Calculated properties

a-InGaZnO4 cooled at a rate of 3 × 10¹² K/s, O atom (bonded to 1 In and 3 Zn; 3.03 Å from the defect) at an O vacancy holding one H (charge -1; as H on metal; the missing O was bonded to 2 In and 1 Zn; nearest metals Zn at 1.4 Å, Ga at 1.5 Å, In at 2.4 Å, Zn at 2.9 Å and Zn at 3.5 Å); LAK on r²SCAN geometries (remark: such values missed their lab check; a learned potential made the glass; metals trap two of the electrons, and in HSE06 such forms are almost never as stable as charge +1); oxygen-17 quadrupolar coupling C_Q: -2.28 MHz
a-SiO2 (4.1 OH/nm²), band of the bend of SiH bonded to two Cl and O (the lower in wavenumber of 2 such; one mode per cell) at the reacting site after the step O-H* + SiHCl3 → O-SiHCl2* + HCl, 1.5 nm² surface cell; DFT-PBEsol (remark: not checked against measurements; one small patch, and a learned potential made the glass; the product may have lower forms; rough, from few k-points); integrated IR absorption intensity per cell, summed over both in-plane polarisations: 74 km/mol